DFT results

Crystal & Symmetry & System & experimental value & Theory & Result \\
\hline
Ta3Pt4C & R-3m & - & - & r²SCAN & formation energy -0.47 eV per atom \\
Nb$_2$VO$_4$ & #12 & - & - & r2SCAN+U & volume 11.8 Å³ per atom \\
CoPd$_5$Si$_2$ & #2 & (1 1 $\bar{1}$) face & - & r²SCAN & surface energy 1.55 J/m² \\
CuZr2N3 & R-3m & (10-14) surface & - & r²SCAN & ionization potential 4.24 eV \\
LiMn$_2$Zn & #216 & (1 1 1) face & - & r²SCAN & surface energy 1.19 J/m² \\
theta-alumina & - & no spin & Al2O3 (phase not stated): formation enthalpy -1676 kJ/mol (298.15 K) & r2SCAN+rVV10 & formation energy -3.34 eV per atom \\
CoAgSnGe$_2$ & #113 & - & - & r²SCAN & density 8.21 g/cm³; energy above competing phases 200 meV/atom; cohesive energy 3.57 eV/atom; states at Fermi level 0.39 per eV per atom \\
BeNiO$_2$ & #10 & - & - & HSE & theoretical least direct gap 3.72 eV; density 4.92 g/cm³; energy above competing phases 230 meV/atom \\